First-principles data

| crystal | space group | case | method | remark | result |
|---|---|---|---|---|---|
| rhombohedral Ag2Te2Se | R-3m, no. 166 | - | r2SCAN+rVV10 | - | E_f 0.0 eV per atom |
| TiV2O7 | Pa-3 | - | r2SCAN+U | - | D_calc 2.76 g/cm³ |
| rhombohedral CaLaSb2 | R-3m, no. 166 | - | r2SCAN | - | atomic volume 34 Å³ per atom |
| monoclinic Sc10RuSn5N | Cm, no. 8 | - | r2SCAN | - | E_f -0.8 eV per atom |
| trigonal BiCdSbO6 | P312, no. 149 | - | r2SCAN | - | E_f -1.2 eV per atom |
| rhombohedral TlScO2 | R-3m, no. 166 | - | r2SCAN+rVV10 | - | theoretical min. direct gap 1.38 eV |
| Fe2Sn2Si | Cmme | - | r2SCAN | - | magnetic moment 0.0 Bohr magnetons per atom |
| rhombohedral Hf9Zr12N22 | R-3m, no. 166 | - | r2SCAN | - | D_calc 9.50 g/cm³; ΔE vs. competing phases 44 meV per atom; cohesive energy E_c 7.27 eV per atom; N(E_F) 0.14 per eV per atom |
| (4-3-11) rhombohedral Zr6SiBr12 surface | R-3, no. 148 | - | r2SCAN+rVV10 | perhaps lowered by a distortion | surface energy per unit area 0.3 J/m2 |
| cubic perovskite CsCaH3 | - | - | r2SCAN+rVV10 | - | magnetic moment 0.0 Bohr magnetons per atom |
| monoclinic Mg24OsMo7N32 | Cm, no. 8 | - | r2SCANh | - | E_f -0.9 eV per atom |
| orthorhombic Mn2Al5 | Cmcm, no. 63 | - | r2SCAN | the magnetic order is undecided | magnetic moment 0.1 Bohr magnetons per atom |
| rhombohedral MgFe7Sc15InS32 | R3m, no. 160 | - | r2SCAN | - | D_calc 3.17 g/cm³; cohesive energy E_c 5.10 eV per atom |
| cubic Pd3Cu2S | P4_132, no. 213 | - | r2SCAN | - | E_f -0.1 eV per atom |
| Hg3Nb13N12 | P-6m2 | - | r2SCAN | - | atomic volume 12 Å³ per atom |
| (20-3) monoclinic HfTi2Ni2 surface | C2/m, no. 12 | no spin | r2SCAN | - | vacuum work function 3.5 eV |